First-principles data

Crystal  Space group  System  Theory  Remark  Result
tetragonal ordered In₀.₅Al₀.₅P  P4̄m2  Rh-on-Al substitution  HSE  a lower state may be missing  free-to-bound emission linewidth at room temperature (electron capture in charge state 0) 0.26 eV
2H-molybdenum ditelluride  P6₃/mmc  interstitial H atom  HSE  -  spectral width of the emission at room temperature (h⁺ capture, initial q = 0) 0.34 eV
cubic dysprosium oxide  Ia3̄  Cr-on-Dy substitution, 8a site, CN = 6 (O), d_avg = 2.28 Å  DD-RSH-CAM  this method missed its lab check on levels  free-to-bound emission linewidth at room temperature (electron capture in charge state +1) 0.76 eV
zinc-blende GaP  F-43m  Nb on Ga's site  HSE  -  free-to-bound emission linewidth at room temperature (electron capture in charge state +1) 0.22 eV
trigonal lithium niobate  -  Re-on-Li substitution  DD-RSH-CAM  a charge may not be stable  free-to-bound emission linewidth at room temperature (electron capture in charge state +4) 0.77 eV
cubic ordered ZnSe₀.₂₅S₀.₇₅  P4̄3m  Bi-on-Zn substitution, alloy with an ordered atomic arrangement  DD-RSH-CAM  -  spectral width of the emission at room temperature (h⁺ capture, initial q = 0) 0.45 eV
rutile titanium dioxide  P4₂/mnm  Fe-on-Ti substitution  DD-RSH-CAM  this method missed its lab check on levels  spectral width of the emission at room temperature (h⁺ capture, initial q = -2) 0.68 eV
cubic ordered InAs₀.₂₅P₀.₇₅  P4̄3m  interstitial Pt atom, alloy with an ordered atomic arrangement  DD-RSH-CAM  a lower state may be missing; this method missed its lab check on levels  free-to-bound emission linewidth at room temperature (electron capture in charge state +1) 0.25 eV